First-principles data

formula & symmetry & method & bulk modulus [GPa] \\
\hline
orthorhombic CoBO3 & Pbca & DFT (r2SCAN) & 270 \\
monoclinic Lu2Sc4SiS5 & Cm & DFT (r2SCAN) & 96 \\
indium beta-alumina (InAl11O17) & - & DFT (r2SCAN) & 170 \\
trigonal TaVC & P3m1 & DFT (r2SCAN) & 250 \\
rhombohedral Zr2Ta3C4O & R-3m & DFT (r2SCAN) & 276 \\
monoclinic TlCu2TaTe4 & C2 & r²SCAN+rVV10 & 24 \\
monoclinic ordered K0.625Na0.25Li0.125Si & P21 & DFT (r2SCAN) & 19 \\
tetragonal Lu2Ir5InB2 & P4/mbm & DFT-PBEsol & 225 \\
tetragonal ordered Mg0.5Zn0.5F2 & I-4m2 & DFT (r2SCAN) & 83 \\
Pb4MnTi3O12 & I4mm & DFT (r2SCAN) & 88 \\
BaHgGeTe4 & Ama2 & DFT (r2SCAN) & 24 \\
rhombohedral Ba3SnS4 & R3m & r²SCAN+rVV10 & 37 \\